[GGA-PBEsol] intermetallic Hf2CoIn [P4/mmm, No. 123], spins ferromagnetic: net magnetization = 0.21 μB/atom